DFT results

## BaEuI2F2 (P4mm)
r²SCAN + spin-orbit coupling results
orbital moments (spins along c, Eu): -0.004 μB
orbital moments (spins along a, Eu): -0.001 μB

## NbP (001)/YN (100) interface
r²SCAN+rVV10 results
interface dipole: 1.49 eV

## Cu$_{2}$IrLa$_{8}$ (C2/m, no. 12)
r2SCAN results
field gradient Vzz (Ir): -9.85 ×10²¹ V/m²
field gradient's asymmetry (Ir): 0.56
quadrupole coupling size (Ir): 194 MHz
highest NQR line (Ir): 102 MHz

## GaNi$_{9}$Cr$_{2}$ (P4/mmm, no. 123)
r²SCAN + spin-orbit coupling results
magnetic anisotropy constant: 0.28 MJ/m³
magnetic anisotropy energy: 0.11 meV per magnetic atom
magnetic anisotropy field: 2.2 T
magnetic hardness parameter: 1.90
bound on the energy product: 19 kJ/m³

## IrFe$_{3}$ (P4/mmm, no. 123)
r2SCAN results
field gradient Vzz (Ir): 4.48 ×10²¹ V/m²
field gradient's asymmetry (Ir): 0.00
quadrupole coupling size (Ir): 88.4 MHz
highest NQR line (Ir): 44.2 MHz

## R-niobium(V) oxide, electron carriers
PBEsol on HSE06 bands results
remark: Along at least one direction, the mobility isn't converged; The power factor isn't converged with the carriers' mesh of wavevectors
drift mobility at 300 K: 110 cm²/(V s)
weighted mobility at 300 K: 78 cm²/(V s)
diffusion coefficient at 300 K: 2.8 cm²/s
momentum relaxation time at 300 K: 44 fs
conductivity mass at 300 K: 0.69 m_e
density of states mass of all valleys at 300 K: 0.79 m_e

## GaIr$_{2}$Y$_{5}$ (I4/mcm, no. 140), 193Ir nuclear gamma resonance (NGR) spectrum
r2SCAN results
quadrupole splitting (Ir): -2.74 mm/s
field gradient Vzz (Ir): -17.7 ×10²¹ V/m²
field gradient's asymmetry (Ir): 0.16

## Ir$_{4}$Ru$_{4}$Fe (I4/mmm, no. 139)
r2SCAN results
field gradient's asymmetry (Ru): 0.10

## hexagonal gallium telluride
r²SCAN + spin-orbit coupling results
remark: The undoped crystal's own electrons and holes change the coefficient by 10 μV/K or more up to 10¹⁸ per cm³ at 600 K and up to 10¹⁹ at 900 K, and the second set's often at heavier doping and lower temperature too. Those values hang on the gap, and on giving electrons and holes the same relaxation time. r2SCAN usually makes a gap too narrow. HSE06 gives these bands a gap of 0.78 eV
undoped Seebeck coefficient (900 K): -62 μV/K

## WCoLa$_{3}$O$_{6}$S$_{3}$ (P6$_{3}$/m, no. 176), missing sulfur atom
HSE06 results
remark: further charges may be stable
transition level above valence band (+2/+1): 0.03 eV
transition level below conduction band (+2/+1): 1.95 eV
transition level above valence band (+1/0): 0.71 eV
transition level below conduction band (+1/0): 1.26 eV

## AuRuNb$_{2}$ (P4/mmm, no. 123), 197Au nuclear gamma resonance (NGR) spectrum
r2SCAN results
quadrupole splitting (Au): -0.95 mm/s
field gradient Vzz (Au): -8.99 ×10²¹ V/m²
field gradient's asymmetry (Au): 0.00

## ScRhPtIn (I-4m2)
r2SCAN results
field gradient Vzz (Rh): 1.34 ×10²¹ V/m²

## Cr2FeIr (Immm)
r²SCAN + spin-orbit coupling results
orbital moments (spins along a, Cr): 0.016 μB
orbital moments (spins along a, Ir): 0.062 μB
orbital moments (spins along b, Ir): 0.030 μB

## Au$_{2}$Pd$_{5}$La$_{5}$ (C2/m, no. 12), 197Au nuclear gamma resonance (NGR) spectrum
r2SCAN results
quadrupole splitting (Au): 3.56 mm/s
field gradient Vzz (Au): 31.6 ×10²¹ V/m²
field gradient's asymmetry (Au): 0.62

## BaMg3Au (P21/m)
r2SCAN results
quadrupole coupling size (Au): 285 MHz
highest NQR line (Au): 162 MHz

## SnIrRhLaP (P4/nmm, no. 129), 193Ir nuclear gamma resonance (NGR) spectrum
r2SCAN results
quadrupole splitting (Ir): -1.54 mm/s
field gradient Vzz (Ir): -9.99 ×10²¹ V/m²
field gradient's asymmetry (Ir): 0.00